Calculated properties

Task: estimate the transition-state theory on ωB97M-V//r2SCAN+rVV10 result for the reaction O-[C5H13O2Si]* + HfCp(NMe2)3 → O-Hf(C5H5)(NMe2)2* + [C5H13O2Si]NMe2 (HfCp(NMe2)3 = (cyclopentadienyl)tris(dimethylamido)hafnium) at a full inhibitor layer of trimethoxy(propyl)silane (bound by Si(nPr)(OMe)3 + H* → SiC5H13O2* + CH4O; 2.8 per nm²) on non-crystalline SiO2 with 4.1 surface OH groups per square nanometer (surface cell area 1.45 nm², p = 10 Pa) (remark: not checked against measurements; from a constrained structure, not a true saddle; one patch of a glass that a learned potential made; the final products' energy is unknown; the slab has a lower form; with estimated vibrations).
Answer: log10(net TOF / s⁻¹) at 150 °C, without competing reactions -43.1, log10(net TOF / s⁻¹) at 250 °C, without competing reactions -35.8 and log10(net TOF / s⁻¹) at 350 °C, without competing reactions -30.9